Relaxed structures from a DFT study of Si on Zr's site next to Y on Zr's site in ZrO2 (P21/c)

They can include metastable forms, forms that only their symmetry keeps from distorting, and reference structures, such as a clean host or a free molecule. Many lattices were held, and may come from another functional. Learned potentials proposed many of the starting structures, and made any amorphous part.

A supercell with the defect (192 O, 1 Si, 1 Y and 94 Zr atoms, charge -1), relaxed in r2SCAN:
288
Lattice="12.0302 0 -10.5408 -14.5985 -5.2249 -5.2313 -8.5834 10.4497 -10.5017" pbc="T T T"
Zr -10.233 5.431 -24.754
O -6.666 6.571 -23.771
O -11.339 3.879 -23.527
O -9.494 6.095 -22.823
O -4.334 6.104 -22.831
Zr -7.764 4.993 -22.567
Zr -12.916 4.997 -22.547
Zr -5.533 7.62 -22.137
O -8.948 3.478 -21.834
O -1.949 6.494 -21.15
O -7.103 1.266 -21.109
O -7.101 6.493 -21.15
O -11.779 3.954 -20.9
O -6.619 3.953 -20.916
O -1.47 9.183 -20.921
O -9.932 1.744 -20.188
O -4.761 1.726 -20.218
O -9.927 6.955 -20.209
O -4.777 6.97 -20.214
O 0.377 6.963 -20.226
Zr 2.134 8.044 -19.954
Zr -13.353 2.834 -19.909
Zr -8.196 2.83 -19.926
Zr -3.041 2.831 -19.924
Zr -3.043 8.056 -19.934
Zr -5.958 0.215 -19.498
Zr -16.272 5.444 -19.471
Zr -11.125 5.447 -19.496
Zr -5.956 5.442 -19.518
Zr -0.8 5.452 -19.51
O -14.54 4.348 -19.195
O -9.391 4.35 -19.216
O -4.222 4.353 -19.223
O 0.923 9.562 -19.222
O -7.54 1.337 -18.501
O -2.371 1.346 -18.518
O -12.687 6.572 -18.5
O -7.529 6.563 -18.527
O -2.381 6.567 -18.528
O 2.774 6.572 -18.511
O -7.055 -1.342 -18.266
O -12.21 3.88 -18.272
O -7.056 3.875 -18.299
O -1.904 3.887 -18.253
O -1.899 9.105 -18.292
O -17.353 3.955 -18.249
O -10.363 0.872 -17.569
O -5.184 0.893 -17.621
O -0.037 0.897 -17.603
O -15.499 6.123 -17.566
O -10.358 6.107 -17.586
O -5.202 6.097 -17.6
O -0.042 6.112 -17.605
O 5.082 6.073 -17.563
Zr -8.637 -0.225 -17.283
Zr -3.47 -0.229 -17.306
Zr -13.797 4.99 -17.269
Zr -8.643 5 -17.317
Zr -3.48 5.009 -17.294
Zr 1.686 5.016 -17.306
Zr -18.903 5.024 -17.247
Zr -11.553 2.392 -16.862
Zr -6.407 2.372 -16.898
Zr -1.22 2.392 -16.877
Zr -11.549 7.614 -16.856
Zr -6.383 7.621 -16.889
Zr -1.239 7.615 -16.889
Zr 3.917 7.615 -16.887
O -4.665 -1.724 -16.58
O -14.965 3.487 -16.56
O -9.822 3.485 -16.583
O -4.678 3.49 -16.599
O 0.478 3.517 -16.573
O -4.664 8.716 -16.602
O 0.487 8.719 -16.589
O -2.806 -3.94 -15.894
O -13.097 1.261 -15.868
O -7.971 1.268 -15.877
O -2.806 1.264 -15.898
O 2.338 1.277 -15.901
O -13.12 6.493 -15.867
O -7.977 6.499 -15.92
O -2.81 6.49 -15.919
O 2.34 6.497 -15.891
O -2.328 -1.259 -15.652
O -7.505 3.952 -15.682
O 2.814 3.961 -15.659
O -7.475 9.172 -15.672
O -2.329 9.178 -15.66
O -7.488 -1.276 -15.646
O -2.365 3.941 -15.564
O -17.698 3.996 -15.61
O -12.623 3.953 -15.639
O -5.594 1.623 -15.053
O -5.626 -3.492 -14.956
O -0.476 -3.477 -14.957
O -0.469 1.72 -14.979
O 4.669 1.729 -14.968
O -10.779 6.948 -14.951
O -5.627 6.916 -14.975
O -0.469 6.934 -14.985
O -15.844 1.668 -14.946
O -10.782 1.728 -14.943
O -15.929 6.968 -14.936
Zr -9.058 -2.403 -14.656
Zr -3.89 -2.396 -14.67
Zr 1.256 -2.391 -14.676
Zr -3.908 2.742 -14.735
Zr -14.215 2.824 -14.655
Zr -9.076 2.825 -14.66
Zr 1.235 2.849 -14.665
Zr 6.397 2.83 -14.675
Zr -9.063 8.073 -14.663
Zr -3.904 8.081 -14.656
Zr -19.302 2.789 -14.636
Zr 3.479 0.221 -14.254
Zr -6.892 5.45 -14.324
Zr 3.482 5.449 -14.254
Zr -11.977 0.213 -14.227
Zr -6.822 0.2 -14.246
Zr -1.648 0.226 -14.226
Zr -17.111 5.447 -14.218
Zr -11.974 5.439 -14.228
Zr -1.7 5.514 -14.216
O 0.063 -0.869 -13.956
O -5.325 4.075 -13.992
O 5.208 4.345 -13.962
O -10.237 -0.877 -13.948
O -5.089 -0.892 -13.941
O -10.247 4.341 -13.947
O -0.015 4.293 -13.912
O -20.541 4.354 -13.919
O -15.378 4.353 -13.922
O -5.114 9.56 -13.938
O -3.235 -3.876 -13.259
O 7.059 1.344 -13.27
O -3.208 1.412 -13.257
O 1.906 1.354 -13.267
O -8.354 6.513 -13.3
O 1.902 6.566 -13.27
O -3.134 6.714 -13.329
O -13.524 1.341 -13.23
O -8.388 1.336 -13.247
O -13.543 6.572 -13.237
O -7.958 9.152 -13.085
O -13.041 -1.35 -13.002
O -7.909 -1.35 -13.017
O -2.76 -1.328 -13.021
O 2.388 -1.337 -13.038
O -18.2 3.871 -12.997
O -13.053 3.885 -12.993
O -7.922 3.868 -13.017
O 2.376 3.891 -13.038
O -3.209 4.064 -12.834
Si -4.804 4.547 -12.481
O -6.039 0.908 -12.365
O 9.396 0.879 -12.352
O -5.758 5.875 -12.419
O -6.056 -4.342 -12.327
O -16.346 0.885 -12.305
O -11.202 0.881 -12.313
O -0.921 0.9 -12.321
O 4.235 0.877 -12.336
O -11.208 6.106 -12.318
O -0.896 6.111 -12.338
Zr 5.967 -0.219 -12.055
Zr -14.636 -0.221 -12.022
Zr -9.49 -0.229 -12.03
Zr -4.336 -0.228 -12.032
Zr 0.798 -0.201 -12.041
Zr -14.638 5.001 -12.012
Zr -9.482 5.007 -12.013
Zr 0.799 5.006 -12.038
Zr -7.25 -2.838 -11.605
Zr -2.096 -2.839 -11.62
Zr -17.551 2.379 -11.586
Zr -12.398 2.393 -11.598
Zr -7.27 2.373 -11.619
Zr 3.048 2.396 -11.629
Zr 8.213 2.387 -11.636
Zr -2.157 2.454 -11.55
Zr -12.4 7.618 -11.601
Y -7.149 7.59 -11.63
Zr -2.151 7.586 -11.598
O -5.422 3.494 -11.39
O -10.669 -1.741 -11.319
O -5.531 -1.714 -11.315
O -0.373 -1.734 -11.334
O 4.783 -1.736 -11.347
O -15.82 3.486 -11.298
O -10.666 3.494 -11.305
O -0.408 3.505 -11.314
O 4.78 3.485 -11.342
O -10.678 8.711 -11.318
O -5.377 8.739 -11.279
O -8.824 -3.958 -10.62
O -3.677 -3.959 -10.631
O -3.674 1.238 -10.624
O -13.967 1.271 -10.604
O -8.816 1.267 -10.63
O 1.487 1.271 -10.638
O 6.635 1.269 -10.644
O -8.865 6.439 -10.576
O -3.583 6.555 -10.501
O -13.49 -1.272 -10.375
O -8.34 -1.264 -10.387
O -3.19 -1.286 -10.394
O 1.958 -1.266 -10.412
O -8.31 3.928 -10.388
O 1.949 3.948 -10.407
O -13.493 3.953 -10.361
O -8.37 9.21 -10.38
O -3.073 3.806 -10.189
O -6.464 1.733 -9.751
O -11.639 -3.49 -9.685
O -6.491 -3.485 -9.697
O -11.634 1.734 -9.684
O -1.313 1.686 -9.722
O 3.81 1.739 -9.713
O -6.436 6.914 -9.61
Zr -15.066 -2.395 -9.386
Zr -9.916 -2.385 -9.396
Zr -4.766 -2.396 -9.401
Zr 0.39 -2.4 -9.426
Zr -9.911 2.84 -9.392
Zr 0.382 2.83 -9.409
Zr -4.722 2.855 -9.371
Zr -12.832 0.224 -8.974
Zr -7.662 0.236 -8.988
Zr -2.522 0.208 -8.99
Zr 2.625 0.218 -9.004
Zr 7.788 0.214 -9.009
Zr -7.666 5.449 -8.97
Zr -2.539 5.439 -9.001
O -16.258 -0.887 -8.671
O -11.104 -0.874 -8.682
O -5.947 -0.873 -8.69
O -0.802 -0.897 -8.694
O 4.359 -0.869 -8.724
O -11.108 4.342 -8.675
O -5.958 4.31 -8.664
O -0.77 4.335 -8.679
O -9.243 -3.842 -7.992
O -9.246 1.348 -7.997
O -4.088 1.349 -7.995
O 1.05 1.338 -8.005
O 6.208 1.34 -8.016
O -4.101 6.547 -7.93
O -8.764 -1.319 -7.756
O -3.622 -1.341 -7.762
O 1.536 -1.347 -7.791
O -13.922 -1.334 -7.746
O -8.784 3.879 -7.748
O -3.64 3.886 -7.694
O -12.081 -4.34 -7.051
O -6.909 0.902 -7.081
O -1.763 0.88 -7.077
O 3.384 0.876 -7.089
Zr -10.341 -0.213 -6.767
Zr -5.191 -0.213 -6.774
Zr -0.039 -0.223 -6.791
Zr 5.111 -0.22 -6.8
Zr -5.2 5.004 -6.749
Zr -8.105 -2.815 -6.352
Zr 2.198 2.386 -6.363
Zr -13.26 -2.83 -6.337
Zr -8.113 2.397 -6.342
Zr -2.953 2.393 -6.346
O -6.384 -1.714 -6.058
O -1.24 -1.725 -6.064
O -1.227 3.489 -6.062
O -11.535 -1.719 -6.047
O -6.393 3.485 -6.034
O -9.681 -3.925 -5.352
O -4.536 1.268 -5.362
O 0.62 1.262 -5.374
O -9.201 -1.257 -5.127
O -4.053 -1.27 -5.136
O -4.06 3.948 -5.108
O -2.198 1.729 -4.437
Zr -5.625 -2.39 -4.142
Zr -3.396 0.219 -3.722
Zr 1.755 0.213 -3.73
O -6.819 -0.873 -3.429
O -1.701 -0.897 -3.44
O 0.184 1.36 -2.744
O -4.492 -1.341 -2.504
Zr -0.895 -0.227 -1.527

A supercell with the defect (192 O, 1 Si and 95 Zr atoms), relaxed in r2SCAN:
288
Lattice="12.0302 0 -10.5408 -14.5985 -5.2249 -5.2313 -8.5834 10.4497 -10.5017" pbc="T T T"
Zr -10.221 5.425 -24.753
O -6.667 6.569 -23.774
O -11.337 3.88 -23.544
O -9.488 6.089 -22.838
O -4.34 6.103 -22.84
Zr -7.756 4.992 -22.569
Zr -12.914 5.005 -22.549
Zr -5.533 7.622 -22.136
O -8.95 3.484 -21.841
O -1.941 6.494 -21.152
O -7.101 1.267 -21.118
O -7.101 6.49 -21.149
O -11.776 3.957 -20.907
O -6.62 3.954 -20.919
O -1.463 9.179 -20.921
O -9.922 1.731 -20.21
O -4.764 1.729 -20.215
O 0.398 6.948 -20.236
O -9.925 6.952 -20.212
O -4.774 6.966 -20.216
Zr 2.128 8.049 -19.952
Zr -13.353 2.835 -19.915
Zr -8.195 2.83 -19.929
Zr -3.044 2.83 -19.921
Zr -3.044 8.058 -19.934
Zr -5.955 0.215 -19.496
Zr -16.272 5.445 -19.471
Zr -11.126 5.447 -19.496
Zr -5.958 5.443 -19.515
Zr -0.803 5.448 -19.511
O -14.543 4.346 -19.196
O -9.393 4.345 -19.214
O -4.226 4.352 -19.217
O 0.933 9.567 -19.233
O -7.538 1.339 -18.505
O -2.374 1.344 -18.514
O -12.687 6.573 -18.499
O -7.532 6.565 -18.518
O -2.379 6.569 -18.53
O 2.777 6.566 -18.54
O -7.054 -1.344 -18.264
O -12.212 3.88 -18.275
O -7.056 3.877 -18.298
O -1.905 3.888 -18.251
O -1.897 9.109 -18.294
O -17.358 3.946 -18.247
O -10.361 0.877 -17.574
O -5.189 0.888 -17.606
O -0.04 0.896 -17.6
O -15.5 6.126 -17.57
O -10.359 6.106 -17.582
O -5.205 6.101 -17.596
O -0.039 6.116 -17.612
O 5.1 6.106 -17.611
Zr -8.635 -0.225 -17.285
Zr -3.47 -0.229 -17.3
Zr -18.917 5.019 -17.261
Zr -13.798 4.992 -17.271
Zr -8.644 4.998 -17.317
Zr -3.483 5.011 -17.292
Zr 1.681 5.012 -17.309
Zr -11.553 2.392 -16.866
Zr -6.404 2.378 -16.896
Zr -1.226 2.39 -16.871
Zr -11.545 7.617 -16.854
Zr -6.384 7.623 -16.884
Zr -1.238 7.617 -16.892
Zr 3.918 7.619 -16.896
O -4.657 -1.734 -16.579
O -14.983 3.498 -16.557
O -9.821 3.483 -16.583
O -4.681 3.498 -16.586
O 0.475 3.517 -16.574
O -4.665 8.713 -16.604
O 0.49 8.721 -16.596
O -2.8 -3.977 -15.881
O -13.103 1.264 -15.872
O -7.969 1.27 -15.878
O -2.816 1.267 -15.886
O 2.34 1.276 -15.9
O -13.112 6.494 -15.865
O -7.989 6.5 -15.898
O -2.81 6.493 -15.919
O 2.344 6.499 -15.906
O -7.503 3.958 -15.679
O 2.812 3.961 -15.661
O -2.329 9.18 -15.661
O -7.485 -1.274 -15.645
O -2.326 -1.269 -15.649
O -2.368 3.943 -15.556
O -17.786 3.983 -15.629
O -12.629 3.955 -15.641
O -7.478 9.176 -15.648
O -5.626 -3.489 -14.952
O -0.476 -3.478 -14.953
O -5.609 1.659 -15.027
O -0.471 1.719 -14.978
O 4.673 1.729 -14.971
O -5.631 6.923 -14.968
O -0.469 6.934 -14.989
O -15.866 1.679 -14.949
O -10.787 1.738 -14.939
O -15.932 6.965 -14.934
O -10.772 6.958 -14.937
Zr -9.059 -2.399 -14.656
Zr -3.893 -2.395 -14.662
Zr 1.255 -2.387 -14.674
Zr -14.221 2.826 -14.66
Zr -9.072 2.823 -14.665
Zr -3.919 2.761 -14.714
Zr 1.234 2.847 -14.665
Zr 6.4 2.83 -14.674
Zr -9.057 8.073 -14.657
Zr -3.901 8.079 -14.662
Zr -19.305 2.775 -14.649
Zr 3.481 0.222 -14.253
Zr 3.484 5.448 -14.258
Zr -6.898 5.46 -14.323
Zr -11.979 0.216 -14.228
Zr -6.823 0.203 -14.244
Zr -1.652 0.23 -14.222
Zr -17.121 5.446 -14.222
Zr -11.976 5.442 -14.231
Zr -1.701 5.513 -14.218
O 0.061 -0.868 -13.957
O -5.304 4.157 -13.974
O 5.208 4.343 -13.961
O -10.226 4.365 -13.954
O -5.098 9.578 -13.953
O -10.239 -0.873 -13.946
O -5.086 -0.882 -13.945
O -20.531 4.341 -13.944
O -15.395 4.348 -13.927
O -0.02 4.291 -13.91
O -3.229 -3.876 -13.257
O 7.071 1.342 -13.27
O -3.209 1.423 -13.251
O 1.908 1.353 -13.266
O 1.903 6.565 -13.278
O -3.156 6.701 -13.327
O -13.533 1.345 -13.232
O -8.387 1.343 -13.246
O -13.54 6.571 -13.236
O -8.292 6.562 -13.228
O -13.046 -1.347 -13.001
O -7.909 -1.343 -13.015
O -2.762 -1.325 -13.017
O 2.388 -1.337 -13.037
O -18.2 3.868 -13.006
O -13.057 3.889 -12.999
O -7.919 3.879 -13.018
O 2.375 3.891 -13.039
O -7.898 9.087 -13.014
O -3.216 4.08 -12.808
O -6.037 0.917 -12.36
Si -4.804 4.611 -12.449
O -5.819 5.928 -12.369
O -6.055 -4.341 -12.329
O -16.361 0.881 -12.306
O -11.208 0.882 -12.313
O -0.922 0.901 -12.321
O 4.241 0.879 -12.337
O 9.407 0.87 -12.345
O -11.197 6.112 -12.321
O -0.898 6.115 -12.342
Zr 5.97 -0.219 -12.055
Zr -14.642 -0.221 -12.021
Zr -9.493 -0.226 -12.028
Zr -4.335 -0.225 -12.027
Zr 0.796 -0.199 -12.04
Zr -14.644 5.003 -12.015
Zr -9.49 4.995 -12.019
Zr 0.801 5.004 -12.041
Zr -7.251 -2.834 -11.604
Zr -2.093 -2.838 -11.62
Zr -17.551 2.383 -11.589
Zr -12.408 2.391 -11.601
Zr -7.265 2.378 -11.621
Zr 3.049 2.396 -11.628
Zr 8.218 2.386 -11.635
Zr -12.399 7.618 -11.601
Zr -7.17 7.586 -11.601
Zr -2.153 7.576 -11.607
Zr -2.159 2.459 -11.549
O -5.434 3.536 -11.382
O -5.483 8.669 -11.358
O -10.671 -1.739 -11.312
O -5.53 -1.713 -11.316
O -0.371 -1.737 -11.334
O 4.787 -1.738 -11.348
O -15.822 3.487 -11.298
O -10.671 3.492 -11.312
O -0.41 3.512 -11.311
O 4.78 3.488 -11.34
O -10.664 8.713 -11.312
O -8.826 -3.955 -10.615
O -3.677 -3.957 -10.631
O -3.681 1.244 -10.62
O -13.973 1.271 -10.604
O -8.813 1.274 -10.631
O 1.486 1.272 -10.638
O 6.638 1.267 -10.643
O -8.796 6.478 -10.632
O -3.602 6.537 -10.524
O -13.493 -1.271 -10.374
O -8.341 -1.261 -10.385
O -3.189 -1.284 -10.392
O 1.957 -1.267 -10.407
O -8.331 3.942 -10.387
O -13.496 3.953 -10.363
O 1.949 3.951 -10.408
O -8.294 9.138 -10.412
O -3.074 3.803 -10.18
O -11.646 -3.486 -9.675
O -6.493 -3.484 -9.697
O -11.639 1.73 -9.688
O -6.467 1.747 -9.75
O -1.314 1.688 -9.721
O 3.81 1.74 -9.712
O -6.471 6.933 -9.721
Zr -15.065 -2.397 -9.383
Zr -9.915 -2.384 -9.392
Zr -4.765 -2.395 -9.4
Zr 0.389 -2.398 -9.422
Zr -9.919 2.831 -9.392
Zr 0.381 2.832 -9.409
Zr -4.722 2.857 -9.369
Zr -12.834 0.222 -8.971
Zr -7.659 0.237 -8.987
Zr -2.522 0.21 -8.988
Zr 2.624 0.22 -9.001
Zr 7.785 0.218 -9.01
Zr -7.671 5.431 -8.976
Zr -2.541 5.436 -9.004
O -16.256 -0.885 -8.666
O -11.105 -0.873 -8.679
O -5.943 -0.867 -8.691
O -0.802 -0.896 -8.691
O 4.36 -0.867 -8.723
O -11.109 4.338 -8.677
O -5.958 4.332 -8.678
O -0.774 4.338 -8.679
O -9.261 -3.858 -7.982
O -9.247 1.347 -7.995
O 1.05 1.34 -8.003
O 6.208 1.344 -8.014
O -4.089 1.353 -7.991
O -4.116 6.557 -7.952
O -8.764 -1.326 -7.757
O -3.621 -1.341 -7.758
O 1.534 -1.345 -7.78
O -8.778 3.883 -7.753
O -13.924 -1.344 -7.742
O -3.65 3.892 -7.691
O -6.908 0.904 -7.081
O -1.766 0.879 -7.072
O 3.383 0.878 -7.083
O -12.084 -4.356 -7.037
Zr -10.344 -0.214 -6.766
Zr -5.19 -0.213 -6.771
Zr -0.041 -0.218 -6.786
Zr 5.11 -0.217 -6.8
Zr -5.201 5.009 -6.749
Zr 2.195 2.392 -6.364
Zr -13.26 -2.832 -6.329
Zr -8.107 -2.818 -6.348
Zr -8.114 2.396 -6.34
Zr -2.955 2.395 -6.343
O -6.38 -1.717 -6.056
O -1.233 -1.727 -6.056
O -1.229 3.49 -6.058
O -11.536 -1.726 -6.049
O -6.399 3.5 -6.037
O -9.683 -3.936 -5.356
O -4.533 1.268 -5.358
O 0.621 1.265 -5.372
O -9.203 -1.259 -5.126
O -4.045 -1.269 -5.13
O -4.061 3.949 -5.106
O -2.198 1.731 -4.431
Zr -5.624 -2.389 -4.142
Zr -3.387 0.22 -3.719
Zr 1.768 0.22 -3.731
O -6.813 -0.872 -3.428
O -1.65 -0.875 -3.437
O 0.192 1.34 -2.74
O -4.479 -1.342 -2.504
Zr -0.882 -0.232 -1.523

A supercell with the defect (192 O, 1 Y and 95 Zr atoms, charge -1), relaxed in r2SCAN:
288
Lattice="12.0302 0 -10.5408 -14.5985 -5.2249 -5.2313 -8.5834 10.4497 -10.5017" pbc="T T T"
Zr -10.245 5.441 -24.752
O -6.671 6.568 -23.769
O -11.336 3.881 -23.535
O -9.493 6.099 -22.83
O -4.344 6.099 -22.84
Zr -12.906 5.015 -22.546
Zr -7.762 5.005 -22.547
Zr -5.526 7.618 -22.129
O -8.947 3.486 -21.837
O -1.945 6.495 -21.156
O -7.101 1.269 -21.133
O -7.103 6.495 -21.139
O -11.757 3.965 -20.908
O -6.62 3.956 -20.909
O -1.463 9.179 -20.92
O -9.922 1.736 -20.202
O -4.771 1.74 -20.209
O -9.925 6.964 -20.199
O -4.772 6.962 -20.214
O 0.387 6.963 -20.227
Zr -13.352 2.836 -19.922
Zr -8.199 2.832 -19.917
Zr -3.038 2.835 -19.929
Zr -3.039 8.054 -19.926
Zr 2.114 8.058 -19.938
Zr -5.955 0.221 -19.497
Zr -16.264 5.443 -19.478
Zr -11.115 5.443 -19.489
Zr -5.961 5.446 -19.499
Zr -0.803 5.444 -19.513
O -4.234 4.347 -19.219
O -14.521 4.377 -19.196
O -9.384 4.352 -19.206
O 0.935 9.585 -19.241
O -7.532 1.344 -18.509
O -2.38 1.345 -18.517
O -12.683 6.578 -18.499
O -7.54 6.57 -18.511
O -2.372 6.565 -18.54
O 2.776 6.57 -18.529
O -7.044 -1.345 -18.276
O -17.339 3.898 -18.26
O -12.2 3.89 -18.263
O -7.061 3.883 -18.282
O -1.892 3.884 -18.311
O -1.9 9.114 -18.293
O -10.344 0.881 -17.57
O -5.202 0.874 -17.583
O -0.045 0.872 -17.597
O -15.507 6.114 -17.563
O -10.359 6.1 -17.569
O -5.212 6.106 -17.592
O -0.044 6.102 -17.601
O 5.105 6.099 -17.599
Zr -8.624 -0.219 -17.286
Zr -3.473 -0.224 -17.298
Zr -18.927 4.998 -17.269
Zr -13.781 5.006 -17.277
Zr -8.629 5.007 -17.287
Zr -3.477 5.005 -17.301
Zr 1.678 5.003 -17.304
Zr -11.542 2.395 -16.86
Zr -6.399 2.394 -16.872
Zr -1.248 2.398 -16.877
Zr -11.542 7.619 -16.861
Zr -6.386 7.62 -16.867
Zr -1.226 7.624 -16.874
Zr 3.918 7.619 -16.887
O -4.655 -1.743 -16.588
O -9.813 3.49 -16.573
O -4.713 3.509 -16.585
O 0.484 3.499 -16.586
O -4.677 8.732 -16.58
O 0.513 8.741 -16.625
O -14.971 3.511 -16.548
O -2.809 -3.96 -15.89
O -2.817 1.241 -15.889
O -13.102 1.278 -15.853
O -7.972 1.265 -15.875
O 2.361 1.255 -15.906
O -13.117 6.498 -15.869
O -7.968 6.496 -15.88
O -2.856 6.534 -15.947
O 2.351 6.492 -15.9
O -2.324 -1.282 -15.657
O -2.392 3.877 -15.732
O 2.831 3.952 -15.671
O -2.332 9.195 -15.662
O -7.474 -1.272 -15.645
O -17.795 3.959 -15.623
O -12.629 3.961 -15.637
O -7.49 3.957 -15.647
O -7.486 9.184 -15.646
O -5.632 -3.488 -14.954
O -0.476 -3.491 -14.963
O -5.643 1.725 -14.957
O -0.476 1.726 -14.97
O 4.676 1.74 -14.965
O -5.642 6.966 -14.95
O -0.451 7.052 -15.006
O -10.78 1.736 -14.937
O -15.954 1.76 -14.893
O -15.94 6.964 -14.929
O -10.789 6.966 -14.94
Zr -9.054 -2.394 -14.653
Zr -3.901 -2.396 -14.667
Zr 1.253 -2.395 -14.677
Zr -9.057 2.831 -14.655
Zr -3.921 2.82 -14.673
Zr 1.268 2.825 -14.668
Zr 6.406 2.834 -14.683
Zr -3.892 8.043 -14.663
Zr -9.056 8.055 -14.658
Zr -19.36 2.827 -14.634
Zr -14.211 2.833 -14.648
Zr -1.663 0.216 -14.254
Zr 3.494 0.215 -14.259
Y -1.672 5.409 -14.252
Zr 3.486 5.44 -14.252
Zr -11.972 0.222 -14.228
Zr -6.823 0.215 -14.237
Zr -17.125 5.443 -14.22
Zr -11.972 5.443 -14.232
Zr -6.82 5.444 -14.24
O -5.091 -0.882 -13.955
O 0.069 -0.883 -13.961
O -5.101 4.352 -13.957
O 5.233 4.359 -13.978
O -10.239 -0.873 -13.944
O -20.547 4.35 -13.923
O 0.171 4.305 -13.91
O -15.392 4.36 -13.93
O -10.242 4.352 -13.945
O -5.088 9.569 -13.949
O -3.232 -3.88 -13.263
O -3.242 1.312 -13.267
O 1.919 1.334 -13.264
O 7.068 1.343 -13.275
O 1.926 6.572 -13.263
O -13.548 1.343 -13.231
O -8.394 1.342 -13.245
O -13.547 6.569 -13.241
O -8.404 6.571 -13.249
O -3.317 6.615 -13.192
O -2.757 -1.352 -13.027
O -13.064 -1.344 -13.005
O -7.912 -1.343 -13.015
O 2.4 -1.345 -13.036
O -2.83 3.818 -12.996
O -18.217 3.881 -12.996
O -13.064 3.88 -13.012
O -7.916 3.879 -13.016
O 2.472 3.872 -13.019
O -7.912 9.105 -13.018
O -6.057 -4.338 -12.33
O -16.376 0.866 -12.283
O -11.217 0.875 -12.309
O -6.062 0.876 -12.322
O -0.907 0.875 -12.333
O 4.248 0.87 -12.338
O 9.396 0.871 -12.349
O -11.219 6.097 -12.311
O -6.089 6.085 -12.31
O -0.872 6.13 -12.24
Zr 5.976 -0.221 -12.055
Zr -14.639 -0.219 -12.013
Zr -9.487 -0.218 -12.026
Zr -4.33 -0.219 -12.041
Zr 0.822 -0.217 -12.046
Zr -14.64 5.007 -12.019
Zr -9.486 5.007 -12.027
Zr -4.336 5.012 -12.032
Zr 0.825 5.001 -12.038
Zr -7.248 -2.832 -11.608
Zr -2.093 -2.831 -11.617
Zr -17.557 2.393 -11.584
Zr -12.403 2.395 -11.6
Zr -7.248 2.394 -11.606
Zr -2.104 2.386 -11.615
Zr 3.066 2.393 -11.625
Zr 8.211 2.392 -11.636
Zr -12.401 7.617 -11.601
Zr -7.249 7.617 -11.608
Zr -2.098 7.607 -11.612
O -10.672 -1.738 -11.316
O -5.52 -1.734 -11.324
O -0.365 -1.736 -11.332
O 4.791 -1.74 -11.347
O -15.826 3.487 -11.306
O -10.672 3.487 -11.316
O -5.532 3.491 -11.311
O -0.376 3.484 -11.316
O 4.802 3.481 -11.339
O -10.668 8.708 -11.322
O -5.52 8.709 -11.321
O -8.827 -3.949 -10.617
O -3.671 -3.949 -10.629
O -13.977 1.27 -10.605
O -8.825 1.269 -10.617
O -3.676 1.267 -10.626
O 1.484 1.268 -10.634
O 6.636 1.266 -10.644
O -8.825 6.494 -10.617
O -3.676 6.486 -10.595
O -13.495 -1.268 -10.376
O -8.343 -1.266 -10.387
O -3.187 -1.266 -10.398
O 1.965 -1.269 -10.406
O -13.494 3.957 -10.388
O -8.345 3.957 -10.385
O -3.193 3.955 -10.382
O 1.964 3.955 -10.4
O -8.341 9.181 -10.389
O -11.647 -3.488 -9.68
O -6.496 -3.48 -9.694
O -11.647 1.738 -9.683
O -6.497 1.736 -9.687
O -1.344 1.732 -9.688
O 3.816 1.738 -9.702
O -6.497 6.964 -9.685
Zr -15.068 -2.395 -9.386
Zr -9.915 -2.395 -9.398
Zr -4.765 -2.392 -9.408
Zr 0.388 -2.392 -9.414
Zr -9.917 2.832 -9.396
Zr -4.766 2.836 -9.404
Zr 0.384 2.832 -9.414
Zr -12.831 0.222 -8.965
Zr -7.681 0.219 -8.978
Zr -2.529 0.218 -8.985
Zr 2.626 0.22 -8.996
Zr 7.779 0.218 -9.006
Zr -7.681 5.445 -8.976
Zr -2.529 5.446 -8.979
O -16.254 -0.874 -8.679
O -11.101 -0.875 -8.689
O -5.949 -0.873 -8.693
O -0.798 -0.875 -8.701
O 4.353 -0.878 -8.714
O -11.1 4.347 -8.683
O -5.952 4.351 -8.687
O -0.796 4.352 -8.696
O -9.259 -3.877 -7.986
O -9.254 1.345 -7.99
O -4.103 1.345 -7.995
O 1.049 1.342 -8.004
O 6.205 1.346 -8.015
O -4.105 6.569 -7.982
O -8.772 -1.342 -7.757
O -3.62 -1.34 -7.766
O 1.531 -1.342 -7.777
O -8.772 3.881 -7.756
O -3.622 3.882 -7.759
O -13.925 -1.345 -7.747
O -6.925 0.874 -7.058
O -1.776 0.87 -7.062
O 3.38 0.88 -7.081
O -12.077 -4.353 -7.049
Zr -10.35 -0.219 -6.768
Zr -5.195 -0.218 -6.775
Zr -0.042 -0.219 -6.783
Zr 5.109 -0.221 -6.792
Zr -5.196 5.007 -6.77
Zr -2.958 2.394 -6.355
Zr 2.195 2.394 -6.367
Zr -13.264 -2.834 -6.338
Zr -8.113 -2.831 -6.348
Zr -8.109 2.393 -6.348
O -11.533 -1.739 -6.055
O -6.381 -1.734 -6.062
O -1.228 -1.739 -6.076
O -6.377 3.484 -6.061
O -1.224 3.481 -6.073
O -9.684 -3.957 -5.358
O -4.532 1.268 -5.365
O 0.62 1.27 -5.375
O -9.204 -1.274 -5.124
O -4.049 -1.268 -5.137
O -4.048 3.956 -5.134
O -2.204 1.741 -4.435
Zr -5.624 -2.395 -4.147
Zr -3.388 0.219 -3.727
Zr 1.771 0.215 -3.735
O -6.806 -0.874 -3.435
O -1.656 -0.871 -3.447
O 0.192 1.342 -2.746
O -4.479 -1.345 -2.508
Zr -0.902 -0.22 -1.526
